{"formula": "Mg3Mo2Al18", "sg": "Fd-3m", "xc": "DFT-r2SCAN", "real permittivity ε′ at 633 nm": -5.5, "imaginary part of the dielectric function at 633 nm": 39}
{"formula": "cubic HfV4In", "sg": "F-43m", "xc": "DFT-r2SCAN", "real permittivity ε′ at 633 nm": -2.5, "imaginary part of the dielectric function at 633 nm": 26}
{"formula": "tetragonal Y2RuGa", "sg": "P4/mmm", "xc": "DFT-r2SCAN", "real permittivity ε′ at 633 nm": 2.7, "imaginary part of the dielectric function at 633 nm": 16}
{"formula": "CaY2AgAu2Al3", "sg": "Amm2", "xc": "DFT-r2SCAN", "real permittivity ε′ at 633 nm": -3.3, "imaginary part of the dielectric function at 633 nm": 15}
{"formula": "UMoC2", "sg": "Pnma", "xc": "DFT-r2SCAN", "real permittivity ε′ at 633 nm": 5.1, "imaginary part of the dielectric function at 633 nm": 20}
{"formula": "monoclinic Cu3Sn4", "sg": "C2/m", "xc": "DFT-r2SCAN", "real permittivity ε′ at 633 nm": -25, "imaginary part of the dielectric function at 633 nm": 24}
{"formula": "monoclinic Sc6Sb2TeSe3", "sg": "C2/m", "xc": "DFT-r2SCAN", "real permittivity ε′ at 633 nm": 2.4, "imaginary part of the dielectric function at 633 nm": 7.6}
{"formula": "monoclinic SbTe2Se6", "sg": "C2/m", "xc": "r2SCAN+rVV10", "real permittivity ε′ at 633 nm": 24, "imaginary part of the dielectric function at 633 nm": 17}
{"formula": "orthorhombic LaNiAl2", "sg": "Cmcm", "xc": "DFT-r2SCAN", "real permittivity ε′ at 633 nm": -2.6, "imaginary part of the dielectric function at 633 nm": 20}
{"formula": "monoclinic La3Au2Al4", "sg": "C2/m", "xc": "DFT-r2SCAN", "real permittivity ε′ at 633 nm": -2.5, "imaginary part of the dielectric function at 633 nm": 19}
{"formula": "tetragonal CeOsSi", "sg": "P4/nmm", "xc": "DFT-r2SCAN", "real permittivity ε′ at 633 nm": 3.3, "imaginary part of the dielectric function at 633 nm": 15}
{"formula": "monoclinic Sc6SiTe3S2", "sg": "C2/m", "xc": "DFT-r2SCAN", "real permittivity ε′ at 633 nm": 3.0, "imaginary part of the dielectric function at 633 nm": 12}
{"formula": "LaAu2InSn", "sg": "P4/nmm", "xc": "DFT-r2SCAN", "real permittivity ε′ at 633 nm": 0.10, "imaginary part of the dielectric function at 633 nm": 20}
{"formula": "orthorhombic Ba2Pt8Ge", "sg": "Amm2", "xc": "DFT-r2SCAN", "real permittivity ε′ at 633 nm": -3.7, "imaginary part of the dielectric function at 633 nm": 23}
{"formula": "monoclinic Y5PTe5", "sg": "C2/m", "xc": "r2SCAN+rVV10", "real permittivity ε′ at 633 nm": 6.1, "imaginary part of the dielectric function at 633 nm": 3.1}
{"formula": "hexagonal YPt4In4", "sg": "P63/mmc", "xc": "DFT-r2SCAN", "real permittivity ε′ at 633 nm": -5.3, "imaginary part of the dielectric function at 633 nm": 17}